Calculated properties

CsRbMgMnF6 (space group Pmmm) | PBEsol+SOC | maximum spin magnetic moment on a single atom 4.560 μB | highest atom-resolved orbital moment m_L in absolute value 0.000 μB
cubic ordered Sn0.5Ge2Si0.5N4 (space group F-43m, No. 216), point defect V(N) (q = 0) (next to 3 Ge and 1 Sn), 28-atom cell, from the pure elements | DFT-PBEsol | formation enthalpy 1.6 eV
cubic Co2TiGe (110) surface (space group Fm-3m, No. 225), 8.2 Å film | SevenNet-l3i5 (machine-learned potential) | γ_surf 1.6 J/m2
trigonal CoSrAsO6 (11-20) surface (space group P312, No. 149), 9.7 Å film | r2SCAN+rVV10 | γ_surf 0.9 J/m2